At the PET-OMat-S (machine-learned potential) level, orthorhombic VTaBa₂N₆ in Amm2, orthorhombic (remark: doubtful: the cell and its end members may not have kept one structure) shows a mixing enthalpy with respect to Cmcm BaVN₃ and Cmcm BaTaN₃ of 9.455 meV atom⁻¹.